Calculated properties

| compound | symmetry | theory | conduction-band effective mass [m0] |
|---|---|---|---|
| orthorhombic ordered Ba0.5Sr0.5ZrO3 | Imm2, #44 | GGA-PBEsol | 0.63 |
| monoclinic magnesium zinc oxide (Mg5ZnO6) | P2/m, #10 | GGA-PBE | 0.32 |